Simulation summary

compound & symmetry & case & functional & remark & result \\
\hline
(100)-oriented LaAu$_2$Ag$_2$ surface & I4/mmm & 4.0 Å thick film & HSE06 & - & density of states within about 0.2 eV of the Fermi level 0.683 states/eV per atom \\
Au$_4$Ag$_2$CdSn$_2$ & Cm & - & PET-OMat-S (machine-learned potential) & doubtful: the cell and its end members may not have kept one structure & energy of mixing from Au4Ag2Cd3 and Au4Ag2Sn3 in the C2/m structure 2.743 meV/atom \\
(010)-oriented Rh$_5$Sn surface & Cmmm & 17.4 Å thick film & N12 & - & work function 4.59 eV \\
FeCo8 & C2/m & - & HSE06 & - & density of states within about 0.4 eV of the Fermi level 0.333 states/eV per atom; spin polarisation near the Fermi level -41.98 %; largest spin moment on one atom 3.278 μB \\
Sc$_{10}$Ga$_3$Bi$_3$ & P-62m & point defect $\mathrm{Sc_{i}}^{×}$, supercell size: 32 atoms & r²SCAN+rVV10 & - & density of states within about 0.4 eV of the Fermi level 0.849 states/eV per atom \\
CaMg$_2$Au$_2$ & I4/mmm & - & HSE06 & - & density of states within about 0.4 eV of the Fermi level 0.367 states/eV per atom \\
Ba$_5$Ga$_2$Sb & Fmmm & - & r2SCAN & - & density of states within about 0.4 eV of the Fermi level 0.858 states/eV per atom \\
SrTa4O11 & P6322 & V substituting for Ta (site 2 of 2), 1 in 8 & PBEsol & - & substitution energy 2.57 eV \\